Calculated properties

| crystal | symmetry | case | theory | remark | result |
|---|---|---|---|---|---|
| α-quartz GeO2 | P3121 | vacancy of Ge, charge -3, spin 1/2, about C1 symmetry, nucleus: Ge with 4 O at 1.73 to 1.77 Å, 1.77 Å from the atom with the most spin | DFT-HSE06 | this charge is never the stable one | C_Q(⁷³Ge) 10.0 MHz; EFG asymmetry (V_xx − V_yy)/V_zz 0.83; Voronoi atomic spin population ρ -0.007 electrons; s contribution to the site's PAW-sphere spin magnetisation -0.008 electrons; PAW-sphere p spin population of the atom -0.014 electrons; atomic d spin population ρ_d (PAW sphere) 0.008 electrons |
| 4H-SiC | P63mc | Ge on Si's site next to a vacancy of C, 4H polytype, charge -1, spin 1/2, on the hexagonal site of C and the hexagonal site of Si, about C1 symmetry, nucleus: Ge with 3 C at 1.99 to 2.02 Å, part of the defect, 2.97 Å from the atom with the most spin | r2SCAN on HSE06 geometries | - | C_Q(⁷³Ge) 42.4 MHz; Voronoi atomic spin population ρ 0.082 electrons |